Calculated properties

- FE Hf0.5Zr0.5O2(001) (Pca2_1) between (001)-oriented rhodium plates with no voltage across them, 8 cation planes thick, ordered alloy, fcc Rh strained to fit the film, abrupt single-domain model, polarization counted from cubic fluorite, at the interface that the polarization points toward: r2SCAN+rVV10 (remark: not checked against measurements; the electrode is strained by up to 6.2%; an electrode reconstructed) interfacial Hf–Rh contact density (Hf in the film, Rh in the electrode) 15.1 per nm², shortest Hf(film)–Rh(electrode) distance 2.81 Å, avg. contact length, film Hf to electrode Rh 3.06 Å